Calculated properties

thermal Co(EtCp)2 + CH3CH(CH3)OH ALD process for Co on the Co(0001) surface, doses: 10 Pa for 2 s then 100 Pa for 10 s, with 5 s purges | a mean-field microkinetic model on rev-vdW-DF2 (worse than guessing on published processes) (remark: this model missed its lab check; may miss an oxide, with no Hubbard U; the model has no sink for the precursor's carbon, so any that stays limits growth; saturation is unsure, as dense layers rebuild the surface; no growth of Co, with solid C favoured; that may be false, as this functional puts deposition too far uphill) | net Co growth per cycle (100 °C): 0.00 atoms/nm² | net Co growth per cycle (200 °C): 0.00 atoms/nm² | net Co growth per cycle (300 °C): 0.00 atoms/nm² | net Co growth per cycle (400 °C): 0.00 atoms/nm²